| Crystal | Symmetry | Functional | Result |
|---|---|---|---|
| La1 Rh3 Si2 | No. 74 | DFT (r2SCAN) | mean atoms-in-molecules (AIM) basin volume for La 20.1 Å³; mean atoms-in-molecules (AIM) basin volume for Rh 18.2 Å³; mean atoms-in-molecules (AIM) basin volume for Si 11.9 Å³ |
| Ir1 N1 Nb3 | No. 63 | DFT (r2SCAN) | mean atoms-in-molecules (AIM) basin volume for Nb 13.6 Å³; mean atoms-in-molecules (AIM) basin volume for Ir 22.7 Å³; mean atoms-in-molecules (AIM) basin volume for N 10.0 Å³ |
| C20H12CuN2O4 | No. 14 | r2SCAN+rVV10 | mean atoms-in-molecules (AIM) basin volume for N 12.5 Å³; mean atoms-in-molecules (AIM) basin volume for H 6.0 Å³; mean atoms-in-molecules (AIM) basin volume for Cu 11.1 Å³; mean atoms-in-molecules (AIM) basin volume for C 10.1 Å³; mean atoms-in-molecules (AIM) basin volume for O 15.5 Å³ |
| TiNi5Zn2 | I4/mmm | DFT (r2SCAN) | mean atoms-in-molecules (AIM) basin volume for Ti 8.9 Å³; mean atoms-in-molecules (AIM) basin volume for Ni 12.2 Å³; mean atoms-in-molecules (AIM) basin volume for Zn 11.1 Å³ |
| Au1 Cu2 Sr8 | No. 12 | DFT (r2SCAN) | mean atoms-in-molecules (AIM) basin volume for Sr 38.7 Å³; mean atoms-in-molecules (AIM) basin volume for Cu 55.0 Å³; mean atoms-in-molecules (AIM) basin volume for Au 61.2 Å³ |
| Sc12Co5Te | Immm | DFT (r2SCAN) | mean atoms-in-molecules (AIM) basin volume for Sc 14.2 Å³; mean atoms-in-molecules (AIM) basin volume for Co 28.5 Å³; mean atoms-in-molecules (AIM) basin volume for Te 39.2 Å³ |
| Al1 Au4 Mg2 Y1 | No. 166 | DFT (r2SCAN) | mean atoms-in-molecules (AIM) basin volume for Y 15.6 Å³; mean atoms-in-molecules (AIM) basin volume for Mg 5.9 Å³; mean atoms-in-molecules (AIM) basin volume for Au 28.9 Å³; mean atoms-in-molecules (AIM) basin volume for Al 8.0 Å³ |
| Ag3 Ca2 Mg1 | No. 194 | DFT (r2SCAN) | mean atoms-in-molecules (AIM) basin volume for Ca 15.7 Å³; mean atoms-in-molecules (AIM) basin volume for Mg 10.2 Å³; mean atoms-in-molecules (AIM) basin volume for Ag 31.7 Å³ |
| F6 K1 Na1 Sn1 | No. 149 | DFT (r2SCAN) | mean atoms-in-molecules (AIM) basin volume for K 20.7 Å³; mean atoms-in-molecules (AIM) basin volume for Na 8.3 Å³; mean atoms-in-molecules (AIM) basin volume for Sn 9.3 Å³; mean atoms-in-molecules (AIM) basin volume for F 18.1 Å³ |
| Mg1 O6 Os2 | No. 136 | DFT (r2SCAN) | mean atoms-in-molecules (AIM) basin volume for Mg 4.6 Å³; mean atoms-in-molecules (AIM) basin volume for Os 10.7 Å³; mean atoms-in-molecules (AIM) basin volume for O 11.9 Å³ |
| Ba2 F6 O1 Sn1 | No. 9 | DFT (r2SCAN) | mean atoms-in-molecules (AIM) basin volume for Ba 23.4 Å³; mean atoms-in-molecules (AIM) basin volume for Sn 9.5 Å³; mean atoms-in-molecules (AIM) basin volume for O 14.1 Å³; mean atoms-in-molecules (AIM) basin volume for F 14.9 Å³ |
| N10 Si7 Sr1 | No. 7 | DFT (r2SCAN) | mean atoms-in-molecules (AIM) basin volume for Sr 20.3 Å³; mean atoms-in-molecules (AIM) basin volume for Si 3.2 Å³; mean atoms-in-molecules (AIM) basin volume for N 17.0 Å³ |
| Al1 Pd5 Sc6 | No. 65 | DFT (r2SCAN) | mean atoms-in-molecules (AIM) basin volume for Sc 11.2 Å³; mean atoms-in-molecules (AIM) basin volume for Pd 26.0 Å³; mean atoms-in-molecules (AIM) basin volume for Al 21.5 Å³ |
| Al4 Ba1 Se7 | No. 7 | r2SCAN+rVV10 | mean atoms-in-molecules (AIM) basin volume for Ba 30.5 Å³; mean atoms-in-molecules (AIM) basin volume for Al 6.1 Å³; mean atoms-in-molecules (AIM) basin volume for Se 37.0 Å³ |
| Dy1 I6 Na3 | No. 5 | r2SCAN+rVV10 | mean atoms-in-molecules (AIM) basin volume for Na 10.0 Å³; mean atoms-in-molecules (AIM) basin volume for Dy 17.2 Å³; mean atoms-in-molecules (AIM) basin volume for I 53.6 Å³ |
| B1 Mg3 Rh3 Zn2 | No. 189 | DFT (r2SCAN) | mean atoms-in-molecules (AIM) basin volume for Mg 5.2 Å³; mean atoms-in-molecules (AIM) basin volume for Rh 20.8 Å³; mean atoms-in-molecules (AIM) basin volume for Zn 18.4 Å³; mean atoms-in-molecules (AIM) basin volume for B 8.1 Å³ |